{"compound": "LiYCr2O8", "space_group": "I-4m2", "method": "r2SCAN shifted to the HSE06 gap", "n∞": 2.13, "ion-clamped dielectric constant": 4.53, "n at 589 nm": 2.22, "optical birefringence (λ → ∞)": 0.121, "Δn at 589 nm": 0.130, "Abbe number": 15}
{"compound": "BiCaLiF6", "space_group": "P-31c", "method": "r2SCAN shifted to the HSE06 gap", "n∞": 1.58, "ion-clamped dielectric constant": 2.50, "n at 589 nm": 1.60, "optical birefringence (λ → ∞)": 0.006, "Δn at 589 nm": 0.006, "Abbe number": 47}
{"compound": "ScY3K4O8", "space_group": "R-3m", "method": "r2SCAN shifted to the HSE06 gap", "n∞": 1.81, "ion-clamped dielectric constant": 3.28, "n at 589 nm": 1.84, "optical birefringence (λ → ∞)": 0.070, "Δn at 589 nm": 0.076, "Abbe number": 42}
{"compound": "K3BrF6", "space_group": "P21/c", "method": "r2SCAN shifted to the HSE06 gap", "n∞": 1.50, "ion-clamped dielectric constant": 2.25, "n at 589 nm": 1.52, "optical birefringence (λ → ∞)": 0.197, "Δn at 589 nm": 0.214, "Abbe number": 38}
{"compound": "IrZnSbO6", "space_group": "P42nm", "method": "r2SCAN shifted to the HSE06 gap", "n∞": 2.57, "ion-clamped dielectric constant": 6.60, "n at 589 nm": 3.62, "optical birefringence (λ → ∞)": 0.110, "Δn at 589 nm": 0.017, "energy at which direct absorption first reaches 1 per micrometre [eV]": 1.90}
{"compound": "FrInSe2O8", "space_group": "P-3", "method": "r2SCAN shifted to the HSE06 gap", "n∞": 1.67, "ion-clamped dielectric constant": 2.80, "n at 589 nm": 1.69, "optical birefringence (λ → ∞)": 0.007, "Δn at 589 nm": 0.007, "Abbe number": 48}
{"compound": "MgCdTe2", "space_group": "P3m1", "method": "r2SCAN+rVV10 shifted to the HSE06 gap", "n∞": 2.45, "ion-clamped dielectric constant": 6.01, "n at 589 nm": 2.70, "optical birefringence (λ → ∞)": 0.008, "Δn at 589 nm": 0.031, "energy at which direct absorption first reaches 1 per micrometre [eV]": 2.27}
{"compound": "C30H20Cl2", "space_group": "P-1", "method": "r2SCAN+rVV10 shifted to the HSE06 gap", "n∞": 2.05, "ion-clamped dielectric constant": 4.20, "n at 589 nm": 2.54, "optical birefringence (λ → ∞)": 0.771, "Δn at 589 nm": 1.744, "energy at which direct absorption first reaches 1 per micrometre [eV]": 2.30}
{"compound": "PuY3Cs3O8", "space_group": "R-3m", "method": "r2SCAN shifted to the HSE06 gap", "n∞": 1.81, "ion-clamped dielectric constant": 3.29, "n at 589 nm": 1.84, "optical birefringence (λ → ∞)": 0.091, "Δn at 589 nm": 0.101, "Abbe number": 40}
{"compound": "Ta2InBiO8", "space_group": "P-1", "method": "r2SCAN shifted to the HSE06 gap", "n∞": 2.22, "ion-clamped dielectric constant": 4.93, "n at 589 nm": 2.29, "optical birefringence (λ → ∞)": 0.066, "Δn at 589 nm": 0.072, "Abbe number": 25}
{"compound": "Ca4Mg3H14", "space_group": "P-62m", "method": "r2SCAN shifted to the HSE06 gap", "n∞": 1.95, "ion-clamped dielectric constant": 3.78, "n at 589 nm": 2.01, "optical birefringence (λ → ∞)": 0.054, "Δn at 589 nm": 0.064, "Abbe number": 20}
{"compound": "CdCl2-type magnesium chloride", "method": "r2SCAN+rVV10 shifted to the HSE06 gap", "n∞": 1.71, "ion-clamped dielectric constant": 2.92, "n at 589 nm": 1.73, "optical birefringence (λ → ∞)": 0.023, "Δn at 589 nm": 0.024, "Abbe number": 53, "experiment": "refractive index 1.675 (at 589 nm)"}
{"compound": "Ca3Fe3SbSi2O14", "space_group": "P321", "method": "r2SCAN+U shifted to the HSE06 gap", "n∞": 1.83, "ion-clamped dielectric constant": 3.36, "n at 589 nm": 1.87, "optical birefringence (λ → ∞)": 0.039, "Δn at 589 nm": 0.043, "Abbe number": 29}
{"compound": "CdK2GeTe4", "space_group": "I-42m", "method": "r2SCAN+rVV10 shifted to the HSE06 gap", "n∞": 2.68, "ion-clamped dielectric constant": 7.17, "n at 589 nm": 3.21, "optical birefringence (λ → ∞)": 0.305, "Δn at 589 nm": 0.450, "energy at which direct absorption first reaches 1 per micrometre [eV]": 1.88}
{"compound": "TlAgBe2F6", "space_group": "C2/c", "method": "r2SCAN shifted to the HSE06 gap", "n∞": 1.60, "ion-clamped dielectric constant": 2.56, "n at 589 nm": 1.62, "optical birefringence (λ → ∞)": 0.066, "Δn at 589 nm": 0.075, "Abbe number": 41}
{"compound": "Nb4P2S21", "space_group": "C2", "method": "r2SCAN+rVV10 shifted to the HSE06 gap", "n∞": 2.50, "ion-clamped dielectric constant": 6.27, "n at 589 nm": 2.68, "optical birefringence (λ → ∞)": 0.197, "Δn at 589 nm": 0.286, "energy at which direct absorption first reaches 1 per micrometre [eV]": 2.53}
{"compound": "USm2NaS6", "space_group": "R3", "method": "r2SCAN+rVV10 shifted to the HSE06 gap", "n∞": 2.31, "ion-clamped dielectric constant": 5.34, "n at 589 nm": 2.43, "optical birefringence (λ → ∞)": 0.018, "Δn at 589 nm": 0.017, "Abbe number": 14}
{"compound": "GaLaGe2O7", "space_group": "P21/c", "method": "r2SCAN shifted to the HSE06 gap", "n∞": 1.83, "ion-clamped dielectric constant": 3.37, "n at 589 nm": 1.86, "optical birefringence (λ → ∞)": 0.053, "Δn at 589 nm": 0.055, "Abbe number": 47}
{"compound": "Nb2LaFrO7", "space_group": "P4/mmm", "method": "r2SCAN shifted to the HSE06 gap", "n∞": 2.05, "ion-clamped dielectric constant": 4.21, "n at 589 nm": 2.10, "optical birefringence (λ → ∞)": 0.048, "Δn at 589 nm": 0.043, "Abbe number": 30}
{"compound": "K3Ac3US8", "space_group": "R-3m", "method": "r2SCAN+rVV10 shifted to the HSE06 gap", "n∞": 1.98, "ion-clamped dielectric constant": 3.91, "n at 589 nm": 2.03, "optical birefringence (λ → ∞)": 0.126, "Δn at 589 nm": 0.147, "Abbe number": 23}
{"compound": "C6H13FO5", "space_group": "P21", "method": "r2SCAN+rVV10 shifted to the HSE06 gap", "n∞": 1.56, "ion-clamped dielectric constant": 2.43, "n at 589 nm": 1.57, "optical birefringence (λ → ∞)": 0.027, "Δn at 589 nm": 0.027, "Abbe number": 82}
{"compound": "CdRb2P2Se6", "space_group": "P21/c", "method": "r2SCAN+rVV10 shifted to the HSE06 gap", "n∞": 2.32, "ion-clamped dielectric constant": 5.37, "n at 589 nm": 2.46, "optical birefringence (λ → ∞)": 0.179, "Δn at 589 nm": 0.192, "Abbe number": 11}
{"compound": "C20H12FeN8Pd", "space_group": "P-1", "method": "r2SCAN+rVV10 shifted to the HSE06 gap", "n∞": 1.95, "ion-clamped dielectric constant": 3.81, "n at 589 nm": 2.05, "optical birefringence (λ → ∞)": 0.426, "Δn at 589 nm": 0.544, "Abbe number": 10}
{"compound": "SnCaSe3", "space_group": "R-3", "method": "r2SCAN+rVV10 shifted to the HSE06 gap", "n∞": 2.79, "ion-clamped dielectric constant": 7.79, "n at 589 nm": 3.55, "optical birefringence (λ → ∞)": 0.071, "Δn at 589 nm": 0.061, "energy at which direct absorption first reaches 1 per micrometre [eV]": 1.85}